DFT results

compound  space group  functional  average electron effective mass [m0]
NbCu3Se3Te  R3m  vdW-DF-C09  0.98